1. In$_2$Ga$_2$Se$_3$Te (space group P3m1, no. 156), +2.4% shear strain between [11-20] and [0001]: HSE calculated lowest direct bandgap 0.598 eV